Calculations on an O atom (bonded to 1 In and 3 Zn; 3.00 Å from the defect) at interstitial H (charge -1; as a hydroxyl; nearest metals Ga at 2.7 Å, In at 2.8 Å, In at 2.8 Å, Zn at 2.9 Å and In at 2.9 Å) in amorphous InGaZnO4 (a-InGaZnO4) with r²SCAN (remark: not checked against measurements; a learned potential made the glass; it may ionize in a larger cell; metals trap two of the electrons, and in HSE06 such forms are almost never as stable as charge +1; without the cell's charged background, about 0.2 eV higher per unit of positive charge; with the core hole its sign may differ) yield an initial-state O 1s binding-energy shift (relative to its element's mean in the defect-free film) of -0.14 eV and an initial-state O 1s binding-energy shift (relative to the same atom without the defect) of -0.05 eV.